Relaxed structures from a DFT study of CH3CH2I adsorbed on Ir(111) precovered with 2.9 PF3 per nm²

They can include metastable forms and reference structures, such as a clean host or a free molecule. Learned potentials proposed many of the starting structures, and made any amorphous part.

A slab (C2F9H5IIr96P3), relaxed in rev-vdW-DF2 with the first 64 atoms held:
116
Lattice="10.9144 0 0 -5.4572 9.4522 0 0 0 30" pbc="T T F"
Ir 1.364 0.788 6
Ir 4.093 0.788 6
Ir 6.822 0.788 6
Ir 9.55 0.788 6
Ir 0 3.151 6
Ir 2.729 3.151 6
Ir 5.457 3.151 6
Ir 8.186 3.151 6
Ir -1.364 5.514 6
Ir 1.364 5.514 6
Ir 4.093 5.514 6
Ir 6.822 5.514 6
Ir -2.729 7.877 6
Ir 0 7.877 6
Ir 2.729 7.877 6
Ir 5.457 7.877 6
Ir 0 0 8.228
Ir 2.729 0 8.228
Ir 5.457 0 8.228
Ir 8.186 0 8.228
Ir -1.364 2.363 8.228
Ir 1.364 2.363 8.228
Ir 4.093 2.363 8.228
Ir 6.822 2.363 8.228
Ir -2.729 4.726 8.228
Ir 0 4.726 8.228
Ir 2.729 4.726 8.228
Ir 5.457 4.726 8.228
Ir -4.093 7.089 8.228
Ir -1.364 7.089 8.228
Ir 1.364 7.089 8.228
Ir 4.093 7.089 8.228
Ir 0 1.575 10.456
Ir 2.729 1.575 10.456
Ir 5.457 1.575 10.456
Ir 8.186 1.575 10.456
Ir -1.364 3.938 10.456
Ir 1.364 3.938 10.456
Ir 4.093 3.938 10.456
Ir 6.822 3.938 10.456
Ir -2.729 6.301 10.456
Ir 0 6.301 10.456
Ir 2.729 6.301 10.456
Ir 5.457 6.301 10.456
Ir -4.093 8.665 10.456
Ir -1.364 8.665 10.456
Ir 1.364 8.665 10.456
Ir 4.093 8.665 10.456
Ir 1.364 0.788 12.684
Ir 4.093 0.788 12.684
Ir 6.822 0.788 12.684
Ir 9.55 0.788 12.684
Ir 0 3.151 12.684
Ir 2.729 3.151 12.684
Ir 5.457 3.151 12.684
Ir 8.186 3.151 12.684
Ir -1.364 5.514 12.684
Ir 1.364 5.514 12.684
Ir 4.093 5.514 12.684
Ir 6.822 5.514 12.684
Ir -2.729 7.877 12.684
Ir 0 7.877 12.684
Ir 2.729 7.877 12.684
Ir 5.457 7.877 12.684
Ir -1.359 2.374 14.911
Ir 1.371 2.364 14.888
Ir 4.105 2.352 14.917
Ir 6.825 2.358 14.907
Ir -2.714 4.717 14.908
Ir -0.002 4.717 14.905
Ir 2.73 4.738 14.912
Ir 5.465 4.731 14.893
Ir -4.092 7.098 14.916
Ir -1.359 7.086 14.889
Ir 1.375 7.074 14.9
Ir 4.089 7.08 14.91
Ir -5.447 9.44 14.909
Ir -2.737 9.441 14.908
Ir 0.001 9.45 14.905
Ir 2.74 9.451 14.891
Ir 0.021 1.568 17.065
Ir 2.727 1.587 17.066
Ir 5.466 1.575 17.149
Ir 8.207 1.56 17.062
Ir 1.387 3.913 17.063
Ir 4.114 3.93 17.073
Ir 6.817 3.946 17.068
Ir -2.708 6.292 17.069
Ir -0.007 6.312 17.062
Ir 5.476 6.276 17.068
Ir -1.348 8.64 17.064
Ir 1.382 8.659 17.058
Ir 4.085 8.674 17.066
Ir -1.347 3.931 17.308
Ir 2.738 6.297 17.3
Ir -4.079 8.658 17.305
P 2.658 6.334 19.442
P -1.283 3.952 19.453
P -4.124 8.67 19.452
I 5.723 1.11 19.762
H 3.65 2.768 20.042
F -0.332 2.957 20.222
F 2.24 5.031 20.237
F -0.858 5.268 20.212
F 1.697 7.333 20.197
F 5.495 9.143 20.212
F 2.361 0.112 20.256
F 8.323 3.659 20.284
H 5.611 4.343 20.34
F 3.961 6.658 20.272
F -3.886 7.332 20.251
C 4.428 2.582 20.793
C 5.208 3.802 21.208
H 4.021 1.996 21.626
H 4.531 4.485 21.747
H 6.04 3.552 21.881

A slab (C2F9H5IIr96P3), relaxed in rev-vdW-DF2 with the first 64 atoms held:
116
Lattice="10.9144 0 0 -5.4572 9.4522 0 0 0 30" pbc="T T F"
Ir 1.364 0.788 6
Ir 4.093 0.788 6
Ir 6.822 0.788 6
Ir 9.55 0.788 6
Ir 0 3.151 6
Ir 2.729 3.151 6
Ir 5.457 3.151 6
Ir 8.186 3.151 6
Ir -1.364 5.514 6
Ir 1.364 5.514 6
Ir 4.093 5.514 6
Ir 6.822 5.514 6
Ir -2.729 7.877 6
Ir 0 7.877 6
Ir 2.729 7.877 6
Ir 5.457 7.877 6
Ir 0 0 8.228
Ir 2.729 0 8.228
Ir 5.457 0 8.228
Ir 8.186 0 8.228
Ir -1.364 2.363 8.228
Ir 1.364 2.363 8.228
Ir 4.093 2.363 8.228
Ir 6.822 2.363 8.228
Ir -2.729 4.726 8.228
Ir 0 4.726 8.228
Ir 2.729 4.726 8.228
Ir 5.457 4.726 8.228
Ir -4.093 7.089 8.228
Ir -1.364 7.089 8.228
Ir 1.364 7.089 8.228
Ir 4.093 7.089 8.228
Ir 0 1.575 10.456
Ir 2.729 1.575 10.456
Ir 5.457 1.575 10.456
Ir 8.186 1.575 10.456
Ir -1.364 3.938 10.456
Ir 1.364 3.938 10.456
Ir 4.093 3.938 10.456
Ir 6.822 3.938 10.456
Ir -2.729 6.301 10.456
Ir 0 6.301 10.456
Ir 2.729 6.301 10.456
Ir 5.457 6.301 10.456
Ir -4.093 8.665 10.456
Ir -1.364 8.665 10.456
Ir 1.364 8.665 10.456
Ir 4.093 8.665 10.456
Ir 1.364 0.788 12.684
Ir 4.093 0.788 12.684
Ir 6.822 0.788 12.684
Ir 9.55 0.788 12.684
Ir 0 3.151 12.684
Ir 2.729 3.151 12.684
Ir 5.457 3.151 12.684
Ir 8.186 3.151 12.684
Ir -1.364 5.514 12.684
Ir 1.364 5.514 12.684
Ir 4.093 5.514 12.684
Ir 6.822 5.514 12.684
Ir -2.729 7.877 12.684
Ir 0 7.877 12.684
Ir 2.729 7.877 12.684
Ir 5.457 7.877 12.684
Ir 2.733 0.005 14.914
Ir 8.189 0.004 14.916
Ir -1.361 2.361 14.913
Ir 1.379 2.359 14.91
Ir 4.087 2.356 14.912
Ir 6.821 2.363 14.907
Ir -2.723 4.726 14.882
Ir 0.006 4.735 14.911
Ir 2.735 4.723 14.883
Ir 5.459 4.734 14.909
Ir -1.355 7.084 14.914
Ir 1.361 7.079 14.91
Ir 4.105 7.08 14.913
Ir 6.819 7.082 14.914
Ir -5.447 9.446 14.883
Ir 0.002 9.448 14.883
Ir 0.013 1.562 17.061
Ir 5.473 1.56 17.067
Ir -1.36 3.939 17.066
Ir 1.387 3.93 17.067
Ir 4.094 3.94 17.068
Ir 6.842 3.929 17.061
Ir -2.715 6.286 17.067
Ir 2.742 6.288 17.068
Ir -4.093 8.667 17.07
Ir -1.34 8.656 17.067
Ir 1.368 8.667 17.065
Ir 4.11 8.66 17.067
Ir 8.203 1.562 17.165
Ir 2.745 1.566 17.316
Ir 0.016 6.292 17.315
Ir 5.473 6.29 17.314
P 2.756 1.562 19.46
P 5.504 6.237 19.454
P 0.008 6.279 19.459
I 8.065 1.872 19.801
H 10.041 0.096 19.943
F 3.467 0.391 20.241
F 3.413 2.761 20.245
F 6.172 5.028 20.217
F 0.641 5.063 20.239
F -1.359 6.336 20.242
F 1.389 1.528 20.256
F 4.146 6.252 20.264
F 0.744 7.431 20.255
F 6.219 7.396 20.26
H 3.022 8.736 20.333
C 9.149 0.115 20.581
C 9.444 0.264 22.053
H 10.088 1.13 22.256
H 4.525 8.813 22.387
H 8.528 0.349 22.653

A slab (C2F9H5IIr96P3), relaxed in rev-vdW-DF2 with the first 64 atoms held:
116
Lattice="10.9144 0 0 -5.4572 9.4522 0 0 0 30" pbc="T T F"
Ir 1.364 0.788 6
Ir 4.093 0.788 6
Ir 6.822 0.788 6
Ir 9.55 0.788 6
Ir 0 3.151 6
Ir 2.729 3.151 6
Ir 5.457 3.151 6
Ir 8.186 3.151 6
Ir -1.364 5.514 6
Ir 1.364 5.514 6
Ir 4.093 5.514 6
Ir 6.822 5.514 6
Ir -2.729 7.877 6
Ir 0 7.877 6
Ir 2.729 7.877 6
Ir 5.457 7.877 6
Ir 0 0 8.228
Ir 2.729 0 8.228
Ir 5.457 0 8.228
Ir 8.186 0 8.228
Ir -1.364 2.363 8.228
Ir 1.364 2.363 8.228
Ir 4.093 2.363 8.228
Ir 6.822 2.363 8.228
Ir -2.729 4.726 8.228
Ir 0 4.726 8.228
Ir 2.729 4.726 8.228
Ir 5.457 4.726 8.228
Ir -4.093 7.089 8.228
Ir -1.364 7.089 8.228
Ir 1.364 7.089 8.228
Ir 4.093 7.089 8.228
Ir 0 1.575 10.456
Ir 2.729 1.575 10.456
Ir 5.457 1.575 10.456
Ir 8.186 1.575 10.456
Ir -1.364 3.938 10.456
Ir 1.364 3.938 10.456
Ir 4.093 3.938 10.456
Ir 6.822 3.938 10.456
Ir -2.729 6.301 10.456
Ir 0 6.301 10.456
Ir 2.729 6.301 10.456
Ir 5.457 6.301 10.456
Ir -4.093 8.665 10.456
Ir -1.364 8.665 10.456
Ir 1.364 8.665 10.456
Ir 4.093 8.665 10.456
Ir 1.364 0.788 12.684
Ir 4.093 0.788 12.684
Ir 6.822 0.788 12.684
Ir 9.55 0.788 12.684
Ir 0 3.151 12.684
Ir 2.729 3.151 12.684
Ir 5.457 3.151 12.684
Ir 8.186 3.151 12.684
Ir -1.364 5.514 12.684
Ir 1.364 5.514 12.684
Ir 4.093 5.514 12.684
Ir 6.822 5.514 12.684
Ir -2.729 7.877 12.684
Ir 0 7.877 12.684
Ir 2.729 7.877 12.684
Ir 5.457 7.877 12.684
Ir 0.007 0.01 14.914
Ir -1.351 2.355 14.907
Ir 1.36 2.353 14.91
Ir 4.092 2.36 14.892
Ir 6.826 2.359 14.903
Ir 0.007 4.725 14.889
Ir 2.733 4.736 14.91
Ir 5.464 4.722 14.909
Ir 8.183 4.717 14.914
Ir -4.09 7.092 14.893
Ir -1.356 7.101 14.909
Ir 1.375 7.082 14.907
Ir 4.087 7.082 14.907
Ir -2.719 9.447 14.908
Ir -0.005 9.438 14.906
Ir 2.734 9.447 14.891
Ir 8.191 1.549 17.067
Ir 2.756 1.586 17.067
Ir 5.464 1.57 17.057
Ir 1.369 3.936 17.064
Ir 4.094 3.916 17.066
Ir -1.345 3.953 17.062
Ir -2.722 6.296 17.063
Ir 0.003 6.273 17.067
Ir 5.484 6.311 17.065
Ir -4.092 8.637 17.068
Ir 1.387 8.677 17.066
Ir 4.096 8.66 17.065
Ir 6.829 3.937 17.158
Ir 0.008 1.573 17.309
Ir 2.739 6.297 17.312
Ir -1.356 8.659 17.312
P 0.052 1.61 19.455
P 2.766 6.333 19.458
P -1.347 8.659 19.454
I 6.673 3.552 19.787
H -2.189 5.233 20.004
F 1.421 1.813 20.211
F -0.763 2.713 20.244
F 4.123 6.098 20.234
F -0.642 7.48 20.242
F 2.327 7.636 20.228
F 4.767 0.397 20.256
F 10.458 0.363 20.273
F 1.889 5.304 20.27
H 7.187 6.122 20.307
F -2.713 8.614 20.251
C 7.803 5.263 20.599
C -2.896 5.122 22.085
H -2.312 4.224 22.331
H -2.326 5.999 22.435
H 7.071 5.097 22.64

A slab (C2F9H5IIr96P3), relaxed in rev-vdW-DF2 with the first 64 atoms held:
116
Lattice="10.9144 0 0 -5.4572 9.4522 0 0 0 30" pbc="T T F"
Ir 1.364 0.788 6
Ir 4.093 0.788 6
Ir 6.822 0.788 6
Ir 9.55 0.788 6
Ir 0 3.151 6
Ir 2.729 3.151 6
Ir 5.457 3.151 6
Ir 8.186 3.151 6
Ir -1.364 5.514 6
Ir 1.364 5.514 6
Ir 4.093 5.514 6
Ir 6.822 5.514 6
Ir -2.729 7.877 6
Ir 0 7.877 6
Ir 2.729 7.877 6
Ir 5.457 7.877 6
Ir 0 0 8.228
Ir 2.729 0 8.228
Ir 5.457 0 8.228
Ir 8.186 0 8.228
Ir -1.364 2.363 8.228
Ir 1.364 2.363 8.228
Ir 4.093 2.363 8.228
Ir 6.822 2.363 8.228
Ir -2.729 4.726 8.228
Ir 0 4.726 8.228
Ir 2.729 4.726 8.228
Ir 5.457 4.726 8.228
Ir -4.093 7.089 8.228
Ir -1.364 7.089 8.228
Ir 1.364 7.089 8.228
Ir 4.093 7.089 8.228
Ir 0 1.575 10.456
Ir 2.729 1.575 10.456
Ir 5.457 1.575 10.456
Ir 8.186 1.575 10.456
Ir -1.364 3.938 10.456
Ir 1.364 3.938 10.456
Ir 4.093 3.938 10.456
Ir 6.822 3.938 10.456
Ir -2.729 6.301 10.456
Ir 0 6.301 10.456
Ir 2.729 6.301 10.456
Ir 5.457 6.301 10.456
Ir -4.093 8.665 10.456
Ir -1.364 8.665 10.456
Ir 1.364 8.665 10.456
Ir 4.093 8.665 10.456
Ir 1.364 0.788 12.684
Ir 4.093 0.788 12.684
Ir 6.822 0.788 12.684
Ir 9.55 0.788 12.684
Ir 0 3.151 12.684
Ir 2.729 3.151 12.684
Ir 5.457 3.151 12.684
Ir 8.186 3.151 12.684
Ir -1.364 5.514 12.684
Ir 1.364 5.514 12.684
Ir 4.093 5.514 12.684
Ir 6.822 5.514 12.684
Ir -2.729 7.877 12.684
Ir 0 7.877 12.684
Ir 2.729 7.877 12.684
Ir 5.457 7.877 12.684
Ir 0.001 0.009 14.917
Ir -1.362 2.358 14.903
Ir 1.366 2.359 14.906
Ir 4.099 2.373 14.909
Ir 6.827 2.363 14.89
Ir -2.73 4.739 14.908
Ir 0.008 4.73 14.89
Ir 2.742 4.717 14.907
Ir 5.453 4.718 14.908
Ir -4.08 7.075 14.908
Ir -1.368 7.08 14.909
Ir 1.366 7.098 14.912
Ir 4.1 7.087 14.887
Ir -2.717 9.45 14.892
Ir 0.012 9.44 14.912
Ir 2.72 9.442 14.909
Ir 2.744 1.552 17.061
Ir 5.477 1.571 17.068
Ir 8.179 1.583 17.066
Ir -1.345 3.932 17.062
Ir 1.365 3.947 17.065
Ir 6.845 3.916 17.063
Ir 0.019 6.276 17.065
Ir 2.748 6.296 17.066
Ir 5.448 6.311 17.066
Ir 4.118 8.642 17.062
Ir -4.077 8.661 17.068
Ir -1.369 8.676 17.067
Ir 0.016 1.565 17.151
Ir 4.107 3.931 17.307
Ir -2.714 6.294 17.308
Ir 1.381 8.658 17.306
P 4.133 3.886 19.454
P -2.714 6.295 19.451
P 1.395 8.601 19.453
I -0.219 1.916 19.78
H 5.731 8.762 19.99
F 3.268 2.815 20.23
F 5.487 3.631 20.218
F 6.831 6.285 20.243
F 0.9 7.31 20.21
F -2.057 7.498 20.239
F 2.758 8.771 20.237
F 6.018 0.205 20.274
F -2.016 5.129 20.254
F 3.668 5.152 20.271
H 1.78 0.231 20.354
C 0.721 0.099 20.608
C -5.012 9.415 22.085
H 4.828 9.333 22.295
H -4.529 8.49 22.441
H 0.861 0.799 22.663

A slab (C2F9H5IIr96P3), relaxed in rev-vdW-DF2 with the first 64 atoms held:
116
Lattice="10.9144 0 0 -5.4572 9.4522 0 0 0 30" pbc="T T F"
Ir 1.364 0.788 6
Ir 4.093 0.788 6
Ir 6.822 0.788 6
Ir 9.55 0.788 6
Ir 0 3.151 6
Ir 2.729 3.151 6
Ir 5.457 3.151 6
Ir 8.186 3.151 6
Ir -1.364 5.514 6
Ir 1.364 5.514 6
Ir 4.093 5.514 6
Ir 6.822 5.514 6
Ir -2.729 7.877 6
Ir 0 7.877 6
Ir 2.729 7.877 6
Ir 5.457 7.877 6
Ir 0 0 8.228
Ir 2.729 0 8.228
Ir 5.457 0 8.228
Ir 8.186 0 8.228
Ir -1.364 2.363 8.228
Ir 1.364 2.363 8.228
Ir 4.093 2.363 8.228
Ir 6.822 2.363 8.228
Ir -2.729 4.726 8.228
Ir 0 4.726 8.228
Ir 2.729 4.726 8.228
Ir 5.457 4.726 8.228
Ir -4.093 7.089 8.228
Ir -1.364 7.089 8.228
Ir 1.364 7.089 8.228
Ir 4.093 7.089 8.228
Ir 0 1.575 10.456
Ir 2.729 1.575 10.456
Ir 5.457 1.575 10.456
Ir 8.186 1.575 10.456
Ir -1.364 3.938 10.456
Ir 1.364 3.938 10.456
Ir 4.093 3.938 10.456
Ir 6.822 3.938 10.456
Ir -2.729 6.301 10.456
Ir 0 6.301 10.456
Ir 2.729 6.301 10.456
Ir 5.457 6.301 10.456
Ir -4.093 8.665 10.456
Ir -1.364 8.665 10.456
Ir 1.364 8.665 10.456
Ir 4.093 8.665 10.456
Ir 1.364 0.788 12.684
Ir 4.093 0.788 12.684
Ir 6.822 0.788 12.684
Ir 9.55 0.788 12.684
Ir 0 3.151 12.684
Ir 2.729 3.151 12.684
Ir 5.457 3.151 12.684
Ir 8.186 3.151 12.684
Ir -1.364 5.514 12.684
Ir 1.364 5.514 12.684
Ir 4.093 5.514 12.684
Ir 6.822 5.514 12.684
Ir -2.729 7.877 12.684
Ir 0 7.877 12.684
Ir 2.729 7.877 12.684
Ir 5.457 7.877 12.684
Ir -1.365 2.372 14.888
Ir 1.373 2.375 14.901
Ir 4.101 2.362 14.891
Ir 6.823 2.372 14.908
Ir 0 4.737 14.904
Ir 2.722 4.737 14.943
Ir 5.462 4.72 14.903
Ir 8.19 4.708 14.944
Ir -4.083 7.075 14.885
Ir -1.357 7.099 14.914
Ir 1.376 7.078 14.905
Ir 4.09 7.072 14.895
Ir -5.45 9.445 14.883
Ir -2.709 9.446 14.905
Ir -0.005 9.443 14.912
Ir 2.723 9.447 14.894
Ir 0.008 1.521 17.047
Ir 8.204 1.543 17.061
Ir 2.737 1.577 17.07
Ir 5.463 1.575 17.067
Ir -1.362 3.92 17.119
Ir 1.389 3.926 17.114
Ir 4.1 3.907 17.071
Ir -2.739 6.319 17.067
Ir 0.006 6.318 17.066
Ir 5.49 6.313 17.063
Ir -4.105 8.655 17.059
Ir 1.387 8.679 17.067
Ir 4.111 8.678 17.055
Ir 6.818 3.929 17.322
Ir 2.761 6.312 17.321
Ir -1.361 8.666 17.314
P 2.958 6.528 19.449
P 6.747 3.924 19.461
I -0.037 4.07 19.492
P -1.376 8.695 19.459
H 1.151 1.679 19.758
H 9.615 1.032 19.973
F 4.268 7.141 20.087
F 5.084 0.172 20.242
F 5.367 3.884 20.22
F -2.688 9.127 20.231
F 7.443 2.756 20.267
F 7.385 5.123 20.268
F -1.108 7.369 20.274
F 1.924 7.415 20.25
F 2.886 5.257 20.389
C 0.491 2.124 20.513
C -0.708 1.292 20.864
H 10.569 0.344 21.3
H 1.065 2.5 21.37
H 9.552 1.778 21.6

A slab (F9Ir96P3), relaxed in rev-vdW-DF2 with the first 64 atoms held:
108
Lattice="10.9144 0 0 -5.4572 9.4522 0 0 0 30" pbc="T T F"
Ir 1.364 0.788 6
Ir 4.093 0.788 6
Ir 6.822 0.788 6
Ir 9.55 0.788 6
Ir 0 3.151 6
Ir 2.729 3.151 6
Ir 5.457 3.151 6
Ir 8.186 3.151 6
Ir -1.364 5.514 6
Ir 1.364 5.514 6
Ir 4.093 5.514 6
Ir 6.822 5.514 6
Ir -2.729 7.877 6
Ir 0 7.877 6
Ir 2.729 7.877 6
Ir 5.457 7.877 6
Ir 0 0 8.228
Ir 2.729 0 8.228
Ir 5.457 0 8.228
Ir 8.186 0 8.228
Ir -1.364 2.363 8.228
Ir 1.364 2.363 8.228
Ir 4.093 2.363 8.228
Ir 6.822 2.363 8.228
Ir -2.729 4.726 8.228
Ir 0 4.726 8.228
Ir 2.729 4.726 8.228
Ir 5.457 4.726 8.228
Ir -4.093 7.089 8.228
Ir -1.364 7.089 8.228
Ir 1.364 7.089 8.228
Ir 4.093 7.089 8.228
Ir 0 1.575 10.456
Ir 2.729 1.575 10.456
Ir 5.457 1.575 10.456
Ir 8.186 1.575 10.456
Ir -1.364 3.938 10.456
Ir 1.364 3.938 10.456
Ir 4.093 3.938 10.456
Ir 6.822 3.938 10.456
Ir -2.729 6.301 10.456
Ir 0 6.301 10.456
Ir 2.729 6.301 10.456
Ir 5.457 6.301 10.456
Ir -4.093 8.665 10.456
Ir -1.364 8.665 10.456
Ir 1.364 8.665 10.456
Ir 4.093 8.665 10.456
Ir 1.364 0.788 12.684
Ir 4.093 0.788 12.684
Ir 6.822 0.788 12.684
Ir 9.55 0.788 12.684
Ir 0 3.151 12.684
Ir 2.729 3.151 12.684
Ir 5.457 3.151 12.684
Ir 8.186 3.151 12.684
Ir -1.364 5.514 12.684
Ir 1.364 5.514 12.684
Ir 4.093 5.514 12.684
Ir 6.822 5.514 12.684
Ir -2.729 7.877 12.684
Ir 0 7.877 12.684
Ir 2.729 7.877 12.684
Ir 5.457 7.877 12.684
Ir 2.733 0.005 14.916
Ir -1.351 2.367 14.896
Ir 1.38 2.36 14.912
Ir 4.087 2.357 14.913
Ir 6.816 2.366 14.899
Ir -2.724 4.731 14.887
Ir 0.008 4.737 14.914
Ir 2.735 4.722 14.886
Ir 5.459 4.735 14.912
Ir -1.355 7.084 14.915
Ir 1.359 7.076 14.914
Ir 4.104 7.078 14.913
Ir 6.82 7.083 14.916
Ir -5.444 9.444 14.887
Ir -0.002 9.445 14.887
Ir 2.732 9.439 14.897
Ir -0.012 1.566 17.068
Ir 5.496 1.567 17.073
Ir 8.202 1.566 17.076
Ir -1.371 3.918 17.073
Ir 1.385 3.929 17.069
Ir 4.098 3.939 17.07
Ir 6.849 3.908 17.068
Ir -2.717 6.285 17.068
Ir 2.741 6.289 17.069
Ir -4.094 8.668 17.068
Ir -1.341 8.658 17.068
Ir 1.38 8.681 17.069
Ir 4.096 8.679 17.073
Ir 2.744 1.567 17.303
Ir 0.014 6.291 17.302
Ir 5.471 6.295 17.303
P 2.753 1.568 19.458
P 0.007 6.288 19.457
P 5.478 6.289 19.457
F 3.458 0.39 20.223
F 1.389 1.554 20.234
F 3.43 2.765 20.22
F 0.644 5.072 20.223
F 6.14 5.088 20.221
F -1.365 6.338 20.221
F 4.109 6.316 20.229
F 0.735 7.445 20.229
F 6.189 7.462 20.225
